Calculated properties

Formula	Space group	System	expt.	Method	Remark	Result
YZn2Ga2	I4/mmm	at 4.5 GPa	-	DFT (LDA)	-	lowest zone-center optical phonon frequency (negative if imaginary) 93.62 1/cm
magnetite (ferroferric oxide)	-	at a pressure of 5 GPa	Fe3O4 (inverse spinel, Fd-3m) at ambient pressure: saturation moment per atom 0.586 μB (low temperature)	AM05	doubtful: the run may have ended in a false, metastable or unconverged electronic or spin state	total magnetic moment per atom 1.75 μB per atom
TaNb2Mo5	I4/mmm	under biaxial strain of -1.5% in the (001) plane, other dimensions fixed	-	r2SCAN+SOC	-	calculated band gap 0.00 eV
Ti3Rh2CoAl3	P-62m	-	-	MACE-MPA-0 (machine-learned potential)	-	lowest zone-center optical phonon frequency (negative if imaginary) 91.61 1/cm
TiSnS4	P-3m1	(0001) in-plane biaxial strain of +1.5%	-	rev-vdW-DF2	-	ΔE vs. the undeformed cell 4.362 meV per atom; avg. in-plane stress (+ = tension) 2.216 GPa
Cu2Co2PtNi	P4/mmm	-	-	DFT (r2SCAN)	-	average volume per atom 11.9 A^3/atom
TlRhF6	R-3	-	-	DFT (r2SCAN)	doubtful	hole conductivity effective mass (directional harmonic mean) 5.427 m_0
V2Mo	I4/mmm	-	-	r2SCAN+SOC	-	electronic DOS in a window of about ±0.2 eV centered on the Fermi energy 1.174 states/eV per atom; mean Fermi velocity ⟨vF⟩ 3.993 10⁵ m/s